| Crystal | Case | Method | Remark | Result |
|---|---|---|---|---|
| *CH₃CH₂I → *CH₂CH₂I + *H on CO*-precovered Ru(0001), 9.8 CO* nm⁻² | in-plane cell area 1.02 nm² | rev-vdW-DF2 | this method missed its lab check on clean surfaces' barriers; any barrier to entering the layer is left out; only an estimate, as no saddle converged; further bonds break past the saddle | ETS relative to the gas-phase reactant -0.24 eV |
| the reaction HCOOH* → HCOO* + H* on Mo(110) precovered with 10.7 CO per nm² | 1.12 nm² cell | RPBE//rev-vdW-DF2 | any barrier to entering the layer is left out | ETS relative to the gas-phase reactant 1.68 eV |
| the reaction CH3OH* → CH3* + OH* on Ir(111) precovered with 7.8 Cl per nm² | 1.03 nm² cell | optB88-vdW//rev-vdW-DF2 | the same calculation in rev-vdW-DF2 missed its lab check on clean surfaces' barriers; the search may have missed a lower arrangement of the layer; a lower path, on which other bonds change too, may exist | ETS relative to the gas-phase reactant 1.96 eV; change in transition-state energy from the clean surface, with both energies relative to the gas 0.55 eV |